{"compound": "SrAgAs", "space_group": "P6_3/mmc, No. 194", "system": "hole carriers", "method": "HSE06 + spin-orbit coupling", "thermopower at 900 K for a doping level of 1e+18 cm⁻³ [uV/K]": 83, "thermopower at 900 K for a doping level of 1e+19 cm⁻³ [uV/K]": 288, "thermopower at 900 K for a doping level of 1e+20 cm⁻³ [uV/K]": 146}
{"compound": "GaNbO4", "space_group": "I-4, No. 82", "system": "hole carriers", "method": "HSE06 + spin-orbit coupling", "remark": "The holes are so heavy that they may hop rather than move in bands, which the calculation assumes", "thermopower at 900 K for a doping level of 1e+18 cm⁻³ [uV/K]": 902, "thermopower at 900 K for a doping level of 1e+19 cm⁻³ [uV/K]": 703, "thermopower at 900 K for a doping level of 1e+20 cm⁻³ [uV/K]": 505, "thermopower at 900 K for a doping level of 1e+21 cm⁻³ [uV/K]": 305}
{"compound": "ZrPtSi", "space_group": "Pnma, No. 62", "system": "hole carriers", "method": "HSE06 + spin-orbit coupling", "thermopower at 900 K for a doping level of 1e+18 cm⁻³ [uV/K]": -20, "thermopower at 900 K for a doping level of 1e+19 cm⁻³ [uV/K]": -19, "thermopower at 900 K for a doping level of 1e+20 cm⁻³ [uV/K]": -8, "thermopower at 900 K for a doping level of 1e+21 cm⁻³ [uV/K]": 60}
{"compound": "YZn3N3", "space_group": "P6_3/mmc, No. 194", "system": "n-type carriers", "method": "r2SCAN + spin-orbit coupling", "thermopower at 900 K for a doping level of 1e+18 cm⁻³ [uV/K]": -409, "thermopower at 900 K for a doping level of 1e+19 cm⁻³ [uV/K]": -226, "thermopower at 900 K for a doping level of 1e+20 cm⁻³ [uV/K]": -82}
{"compound": "Y4AgBiS8", "space_group": "R3m, No. 160", "system": "n-type carriers", "method": "HSE06 + spin-orbit coupling", "thermopower at 900 K for a doping level of 1e+18 cm⁻³ [uV/K]": -688, "thermopower at 900 K for a doping level of 1e+19 cm⁻³ [uV/K]": -490, "thermopower at 900 K for a doping level of 1e+20 cm⁻³ [uV/K]": -296, "thermopower at 900 K for a doping level of 1e+21 cm⁻³ [uV/K]": -124}
{"compound": "Bi6Ti3TeO18", "space_group": "P1, No. 1", "system": "hole carriers", "method": "HSE06 + spin-orbit coupling", "thermopower at 900 K for a doping level of 1e+18 cm⁻³ [uV/K]": 805, "thermopower at 900 K for a doping level of 1e+19 cm⁻³ [uV/K]": 606, "thermopower at 900 K for a doping level of 1e+20 cm⁻³ [uV/K]": 408, "thermopower at 900 K for a doping level of 1e+21 cm⁻³ [uV/K]": 209}
{"compound": "hexagonal Ga2S3", "system": "n-type carriers", "method": "r2SCAN + spin-orbit coupling", "thermopower at 900 K for a doping level of 1e+18 cm⁻³ [uV/K]": -514, "thermopower at 900 K for a doping level of 1e+19 cm⁻³ [uV/K]": -322, "thermopower at 900 K for a doping level of 1e+20 cm⁻³ [uV/K]": -170, "thermopower at 900 K for a doping level of 1e+21 cm⁻³ [uV/K]": -98}
{"compound": "Mg3Nb2O8", "space_group": "Cmce", "system": "holes", "method": "HSE06 + spin-orbit coupling", "remark": "The holes are so heavy that they may hop rather than move in bands, which the calculation assumes", "thermopower at 900 K for a doping level of 1e+18 cm⁻³ [uV/K]": 818, "thermopower at 900 K for a doping level of 1e+19 cm⁻³ [uV/K]": 619, "thermopower at 900 K for a doping level of 1e+20 cm⁻³ [uV/K]": 421, "thermopower at 900 K for a doping level of 1e+21 cm⁻³ [uV/K]": 221}
{"compound": "BaSr5S6", "space_group": "C2/m, No. 12", "system": "hole carriers", "method": "r2SCAN + spin-orbit coupling", "thermopower at 900 K for a doping level of 1e+18 cm⁻³ [uV/K]": 743, "thermopower at 900 K for a doping level of 1e+19 cm⁻³ [uV/K]": 545, "thermopower at 900 K for a doping level of 1e+20 cm⁻³ [uV/K]": 350, "thermopower at 900 K for a doping level of 1e+21 cm⁻³ [uV/K]": 170}
{"compound": "ordered Hg0.5Zn0.5S", "space_group": "P-4m2, No. 115", "system": "n-type carriers", "method": "HSE06 + spin-orbit coupling", "thermopower at 900 K for a doping level of 1e+18 cm⁻³ [uV/K]": -394, "thermopower at 900 K for a doping level of 1e+19 cm⁻³ [uV/K]": -206, "thermopower at 900 K for a doping level of 1e+20 cm⁻³ [uV/K]": -73}
{"compound": "AgAlGeSe4", "space_group": "I-4, No. 82", "system": "hole carriers", "method": "HSE06 + spin-orbit coupling", "thermopower at 900 K for a doping level of 1e+18 cm⁻³ [uV/K]": 802, "thermopower at 900 K for a doping level of 1e+19 cm⁻³ [uV/K]": 603, "thermopower at 900 K for a doping level of 1e+20 cm⁻³ [uV/K]": 405, "thermopower at 900 K for a doping level of 1e+21 cm⁻³ [uV/K]": 207}
{"compound": "Sr5Nb4O15", "space_group": "P-3m1", "system": "holes", "method": "r2SCAN + spin-orbit coupling", "thermopower at 900 K for a doping level of 1e+18 cm⁻³ [uV/K]": 829, "thermopower at 900 K for a doping level of 1e+19 cm⁻³ [uV/K]": 630, "thermopower at 900 K for a doping level of 1e+20 cm⁻³ [uV/K]": 432, "thermopower at 900 K for a doping level of 1e+21 cm⁻³ [uV/K]": 236}
{"compound": "SrMgB2O5", "space_group": "P2_1/c, No. 14", "system": "n-type carriers", "method": "HSE06 + spin-orbit coupling", "thermopower at 900 K for a doping level of 1e+18 cm⁻³ [uV/K]": -546, "thermopower at 900 K for a doping level of 1e+19 cm⁻³ [uV/K]": -349, "thermopower at 900 K for a doping level of 1e+20 cm⁻³ [uV/K]": -165}
{"compound": "Mg4ZrN4", "space_group": "P-1, No. 2", "system": "n-type carriers", "method": "r2SCAN + spin-orbit coupling", "thermopower at 900 K for a doping level of 1e+18 cm⁻³ [uV/K]": -518, "thermopower at 900 K for a doping level of 1e+19 cm⁻³ [uV/K]": -322, "thermopower at 900 K for a doping level of 1e+20 cm⁻³ [uV/K]": -144}
{"compound": "ScSeS", "space_group": "C2/m, No. 12", "system": "hole carriers", "method": "HSE06 + spin-orbit coupling", "thermopower at 900 K for a doping level of 1e+18 cm⁻³ [uV/K]": 419, "thermopower at 900 K for a doping level of 1e+19 cm⁻³ [uV/K]": 530, "thermopower at 900 K for a doping level of 1e+20 cm⁻³ [uV/K]": 342, "thermopower at 900 K for a doping level of 1e+21 cm⁻³ [uV/K]": 160}
{"compound": "Ba2Cu2S3", "space_group": "C2/m, No. 12", "system": "n-type carriers", "method": "HSE06 + spin-orbit coupling", "thermopower at 900 K for a doping level of 1e+18 cm⁻³ [uV/K]": -600, "thermopower at 900 K for a doping level of 1e+19 cm⁻³ [uV/K]": -402, "thermopower at 900 K for a doping level of 1e+20 cm⁻³ [uV/K]": -213, "thermopower at 900 K for a doping level of 1e+21 cm⁻³ [uV/K]": -75}